First-principles data

compound & space group & method & remark & a [Å] & b-axis length [Å] & lattice parameter c [Å] \\
\hline
orthorhombic AgI$_2$O$_8$V & Pccn & revPBE & it relaxed far from the starting structure & 11.830 & 20.953 & 14.101 \\